When PdRh2Nb4Te12 [C2/m] is calculated with r2SCAN+rVV10, the formation energy is -0.54 eV per atom.

When the (211) surface of ZrCoCu [Imma] is calculated with r2SCAN, the surface energy is 1.99 J/m².

We ran r2SCAN+U on Sr7Cu16ZnO24 [Cm] and found that its largest atomic moment is 0.59 μB and its magnetisation is 0.00 T.

When bismuth tantalate [Pbcn] is calculated with r2SCAN+rVV10, the density is 8.93 g/cm³, the energy above competing phases is 36 meV/atom and the cohesive energy is 6.15 eV/atom. In the lab, BiTaO4 (phase not stated) shows a density of 9.149 g/cm³ (from XRD lattice parameters).

We ran band alignment in G0W0 (on r2SCAN's bands) on the (001) surface of TlLaZrO4 [P4/nmm] and found that its ionisation energy by G0W0 at the most stable face is 5.19 eV and its electron affinity by G0W0 is 1.74 eV.

We ran r2SCAN+rVV10 on V2P3O10 [P2_1/m] and found that its bulk modulus is 127 GPa.

When Zr3Pd4 [R-3] is calculated with r2SCAN+rVV10, the density is 9.29 g/cm³, the energy above competing phases is 18 meV/atom, the cohesive energy is 5.82 eV/atom and the states at Fermi level is 0.55 per eV per atom.

When Y2Sc3Rh2 [C2/m] is calculated with r2SCAN, the volume is 23.0 Å³ per atom.

We ran BEEF-vdW on Pt5In [Cmmm] and found that its calculated band gap is 0.00 eV.

When a neutral W vacancy in Gd2W3O12 [Pbcn] (W-rich) is calculated with r2SCAN, the formation energy is 12.58 eV.

When AgAsSe3F6 [C2/m] is calculated with HSE06, the calculated least direct gap is 2.77 eV and the calculated band gap with spin-orbit coupling is 2.72 eV.

When the (101) surface of Ag3SbSe4 [I-42m] is calculated with r2SCAN+rVV10 (remark: perhaps lowered by a distortion), the surface energy is 0.30 J/m².

When PuMoC2 [Pnma] is calculated with r2SCAN, the formation energy is -0.28 eV per atom.

When Gd3BiO3 [C2/m] is calculated with r2SCAN, the elongation of the equilibrium shape is 1.02, the flatness of the equilibrium shape is 1.15, the share of the equilibrium shape on its main form of face is 42 %, the mean surface energy of the equilibrium shape is 0.771 J/m², the formation energy of a 5 nm particle is -2.836 eV per atom and the sphericity of the equilibrium shape is 0.90.

We ran r2SCAN on Sc2SnTe4 [R-3m] and found that its volume is 31.8 Å³ per atom.

We ran r2SCAN on Hg15Cd16IrO16Se16 [P1] and found that its volume is 21.4 Å³ per atom.